Compound & Space group & System & Functional & Remark & Result \\
\hline
CGe$_{6}$Si & #160 & - & HSE06 & - & calculated bandgap energy 0.00 eV \\
FePd$_{3}$Zn$_{2}$ & #123 & on the lattice of Pd3FeCu2 & HSE06 & doubtful: the run may have ended in a false, metastable or unconverged electronic or spin state & electronic DOS in a window of about ±0.2 eV centered on the Fermi energy 0.389 states/eV per atom; spin polarization ratio near the Fermi energy -34.21 % \\
AlGaGe$_{2}$Ta$_{8}$ & #89 & - & PET-MAD-S 1.6 (machine-learned potential) & - & average volume per atom 16.7 Å³ per atom \\
hexagonal boron nitride & - & +1.2% shear strain between [11-20] and [0001] & rVV10 & - & frequency of the lowest Γ-point optical mode (negative values denote imaginary frequencies) 46.58 cm⁻¹ \\